Simulation summary

Compound  Symmetry  System  Functional  Remark  Result
CsKAgInCl6  P4/nmm  -  DFT-PBEsol  -  average volume per atom 28.2 Å³ per atom
PtS4Sn  P3m1, trigonal  (0001)-plane biaxial strain: +0.8%  DFT (LDA)  -  electron effective mass 0.53 m0
ordered Na0.5Li0.5NbO3  R3, rhombohedral  -  PBE0@PBE  -  calculated band gap 5.83 eV
BiO6Sr2Ta  Pmm2, orthorhombic  -  DFT-PBE  doubtful  orientationally averaged effective hole mass (harmonic average) 1.046 m0
Bi4K2S7  C2/c, monoclinic  -  PET-OMAD-S (machine-learned potential)  -  wavenumber of the lowest-lying optical phonon at the Brillouin zone centre (negative if imaginary) 24.13 cm⁻¹
In2AlAsSb2  P3m1  -  PBE+D3(BJ)  -  enthalpy of formation -0.07 eV/atom
chromium thiophosphate  -  two-dimensional structure  DFT-PBE  -  net magnetization 0.50 μB per atom
Al2HfO6Sr  Imm2, orthorhombic  -  DFT (r2SCAN)  -  orientationally averaged effective hole mass (harmonic average) 1.259 m0